First-principles data

Q: What does r²SCAN shifted to the HSE06 gap give for potassium germanide (KGe) (I41/acd, no. 142)?
A: The ordinary refractive index at 589 nm is 4.00 and the nc(589 nm) is 4.16.

Q: What does DFT-r2SCAN give for IrRhTaTi (I-4m2, no. 119)?
A: The ⟨q_Bader⟩(Ti) is 1.45 e, the ⟨q_Bader⟩(Ta) is 1.28 e, the ⟨q_Bader⟩(Rh) is -1.04 e and the ⟨q_Bader⟩(Ir) is -1.69 e.

Q: What does DFT-HSE06 give for V2DyPmO8 (I-4m2, no. 119) (remark: 4f levels left out)?
A: The theoretical minimum direct band gap is 4.50 eV.

Task: estimate the DFT-r2SCAN result for InLa (P4/mmm, no. 123).
Answer: spectral extent of optical hyperbolicity 0.00 eV and average interband contribution to Im(ε) in the 800–2500 nm range 32